Simulation summary

SrAu2Ga2 (P4/nmm), neutral Ga vacancy (5-fold site), 30-atom cell, from the pure elements | r2SCAN+SOC (remark: doubtful: it includes the strain energy of another functional's geometry) | formation energy 1.24 eV
Bi$_{2}$CdCs$_{2}$Mg (P$\bar{4}$m2, tetragonal), Cd$_{Mg}^{0}$ center, relative to the pure elements, supercell of 24 atoms | DFT-LDA (remark: doubtful: it includes the strain energy of another functional's geometry) | formation energy 0.83 eV